Computed values

monoclinic InGa3P2Sb2 (space group C2) | HLE16 | electron effective mass 0.05 mₑ
Sc2IrCrO8 (space group Cmmm) | optPBE-vdW | electronic density of states near the Fermi level (within about 0.4 eV) 0.442 states/eV per atom | spin polarisation near the Fermi level 23.99 % | largest atomic spin magnetic moment 1.391 μ_B
orthorhombic IrBiS (space group Pca21), lead incorporated on the bismuth sublattice (Pb_Bi), 1 in 8 | SevenNet-0 (machine-learned potential) | substitutional energy 0.14 eV
orthorhombic perovskite CaVO3, bismuth incorporated on the calcium sublattice (Bi_Ca), 1 in 8 | DFT-r2SCAN | substitutional energy 4.74 eV
cubic LaO (space group I-43m) | HSEsol | computed bandgap energy 0.00 eV [lab value: LaO (NaCl type, Fm-3m): band gap 0 eV (metallic, no gap)]
trigonal HfPd3Ga2 (space group P-3m1), neutral vacant palladium site (Va_Pd) (next to 7 Ga, 1 Hf and 6 Pd), 36-atom cell, from the pure elements | DFT-r2SCAN | ΔEf 1.29 eV
orthorhombic Mn2PtNi5 (space group Pbam), neutral vacant manganese site (Va_Mn), 32-atom cell, from the pure elements | DFT-PBEsol | ΔEf 2.23 eV
tetragonal Sr4SbAsBr2 (space group I-4m2) | DFT-r2SCAN | electron effective mass 0.40 mₑ
triclinic Pd3As (space group P1), silicon incorporated on the arsenic sublattice (Si_As), 1 in 8 | DFT (LDA) | electronic density of states near the Fermi level (within about 0.4 eV) 0.455 states/eV per atom
(001)-oriented tetragonal CaSnS2 surface (space group P4/nmm), 11.4 Å film | DFT-PBEsol | electron affinity χ 3.44 eV
monoclinic Hf2Ta2Se2TeS5 (space group Cm) | DFT-r2SCAN | electronic density of states near the Fermi level (within about 0.4 eV) 0.373 states/eV per atom
cubic ZrCu2Zn (space group Fm-3m), neutral antisite zirconium on the zinc sublattice (Zr_Zn), 32-atom cell, from the pure elements | DFT-PBEsol | ΔEf 1.75 eV
CsAgCl3 (space group I4/mmm), neutral Ag vacancy (6-fold site), 40-atom cell, from the pure elements | r²SCAN-L (remark: doubtful: it includes the strain energy of another functional's geometry) | ΔEf 1.80 eV
PdCuIn4 (space group I422) | AM05 | electronic density of states near the Fermi level (within about 0.4 eV) 0.388 states/eV per atom
(11-20)-oriented trigonal RuAgCu2 surface (space group P3m1), 5.3 Å film | BEEF-vdW | electronic density of states near the Fermi level (within about 0.2 eV) 0.774 states/eV per atom | largest atomic spin magnetic moment 0.000 μ_B
(100)-oriented monoclinic PdNi4 surface (space group C2/m), 7.2 Å film | DFT-r2SCAN | electron work function 4.62 eV
rhombohedral Fe2Co3Ni2 (space group R3m) | DFT-PBEsol | electronic density of states near the Fermi level (within about 0.4 eV) 1.194 states/eV per atom | spin polarisation near the Fermi level -39.69 % | largest atomic spin magnetic moment 2.413 μ_B
(010)-oriented orthorhombic Ag5Cu surface (space group Amm2), 8.4 Å film | DFT-r2SCAN | electronic density of states near the Fermi level (within about 0.2 eV) 0.306 states/eV per atom
tetragonal La4As2SbP (space group P4/mmm) | DFT-PBEsol | mean atomic volume 29.4 Å³/atom
tetragonal BaSr2Hf3O9 (space group P4/mmm), neutral vacant hafnium site (Va_Hf) (site 2 of 2), 30-atom cell | DFT-HSE06 | computed width of the largest electronic gap close to EF 3.430 eV | cell spin magnetic moment 4 μ_B
K2CN2 (space group C2/m), (100) surface, 10.9 Å film | PBEsol+D3(BJ) | ionization energy 3.29 eV
orthorhombic AuAg5In2 (space group Pbam), cadmium incorporated on the silver sublattice (Cd_Ag) (site 3 of 3), 1 in 20 | DFT-HSE06 | electronic density of states near the Fermi level (within about 0.4 eV) 0.246 states/eV per atom
rhombohedral TaS2H (space group R3m) | rev-vdW-DF2 | formation energy from the elements -0.99 eV atom⁻¹
orthorhombic HfTi3Sn2 (space group Amm2) | optB88-vdW | electronic density of states near the Fermi level (within about 0.4 eV) 0.914 states/eV per atom